When the (112̄0) surface of rhombohedral CdHgSTe (R3m) (6.6 Å thin film) is calculated with PBE+D3, the conduction band minimum below the vacuum level is 4.1 eV.